First-principles data

crystal & case & functional & remark & shift in electron barrier height (positive if the EWF increases) [eV] \\
\hline
interstitial O in a TiN(001)/m-HfO$_2$(010)/TiN(001) stack & 2.1 Å from the outermost electrode layer at interface 1, areal density 9.4×10¹³ cm⁻² & GGA-PBEsol & one site in one model; the defect moves or rebonds away from this site; includes another atom's leaving its site; includes a wider rearrangement of the stack; only its sign was checked against measurements & 0.53 \\